First-principles data

Task: estimate the DFT-HSE06 result for BaSrPdAg (space group Amm2).
Answer: formation energy from the elements -0.47 eV per atom

Q: What does MS-PBEl give for Ni₄NbWAl₆ (space group C2/m)?
A: The formation energy from the elements is -0.38 eV per atom.

Q: What does DFT-HSE06 give for copper gallium ditelluride (CuGaTe₂) (space group R3̄m)?
A: The formation energy from the elements is -0.14 eV per atom.
Experiment gives CuGaTe2 (I-42d) a formation enthalpy of -168.2 kJ/mol, or -0.4358 eV/atom.

Q: What does DFT-PBEsol give for D1a WNi₄?
A: The formation energy from the elements is -0.13 eV per atom.

Q: What does RPA@PBEsol give for Ti2Ir3Al (space group P4/mmm) (remark: doubtful: it includes the strain energy of another functional's geometry)?
A: The formation energy from the elements is -0.93 eV per atom.

Q: What does DFT-r2SCAN give for Pb5Ge4Si3 (space group P3m1)?
A: The formation energy from the elements is 0.31 eV per atom.

Task: estimate the DFT-HSE06 result for Ti₂NbMg (space group P4/mmm) (remark: doubtful: it includes the strain energy of another functional's geometry).
Answer: formation energy from the elements 0.12 eV per atom

Q: What does DFT-HSE06 give for PdPbF₆ (space group R3̄m) (remark: doubtful: it includes the strain energy of another functional's geometry)?
A: The formation energy from the elements is -1.78 eV per atom.